Computed values

Task: estimate the r2SCAN ΔSCF on r2SCAN+rVV10 geometries result for a C atom (in C10H26MoN3O; bonded to 3 H and N; one of 2 alike) of the adsorbed product of the step O-Mo(NtBu)2(NMe2)* + H2O → O-Mo(NtBu)(NHtBu)(NMe2)(OH)* (earlier: Mo(NtBu)2(NMe2)2 binds at O-H and loses NMe2 as HNMe2) on α-cristobalite SiO2(101) with 4.9 single silanols per nm² (coverage 0.61 per nm²) (remark: its lab check passed, but had no case like this; the product may have lower forms).
Answer: BE(C 1s) relative to E_vac of the surface prior to adsorption (single-line experimental calibration) 291.17 eV

Task: estimate the r2SCAN ΔSCF on r2SCAN+rVV10 geometries result for a C atom (in C7H9Ru; bonded to H, 2 C and Ru; one of 4 alike) of the adsorbed product of the step Ru(EtCp)2 → Ru(EtCp)* + EtCp* on bare Ru(0001) (coverage 0.99 per nm²) (remark: its lab check passed, but had no case like this; the product may have lower forms).
Answer: BE(C 1s) relative to the Fermi edge with single-line experimental calibration 284.39 eV

Q: What does HSE06 ΔSCF on r2SCAN+rVV10 geometries give for a C atom (bonded to 3 H and N; C-N 1.47 Å; one of 9 alike) of intact adsorbed Ta(NMe2)5 on bare monoclinic-phase ZrO₂ (1̄11) substrate (at a coverage of 0.75/nm²) (remark: its lab check passed, but had no case like this; partly dissociated, with a bond stretched by over 18%)?
A: The BE(C 1s) relative to E_vac of the surface prior to adsorption (single-line experimental calibration) is 290.36 eV.

Task: estimate the r2SCAN ΔSCF on r2SCAN+rVV10 geometries result for a C atom (bonded to 3 H and N; one of 6 alike) of intact adsorbed SiH(NMe2)3 on bare monoclinic-phase HfO₂ (1̄11) substrate (at a coverage of 0.76/nm²) (remark: its lab check passed, but had no case like this).
Answer: BE(C 1s) relative to E_vac of the surface prior to adsorption (single-line experimental calibration) 290.78 eV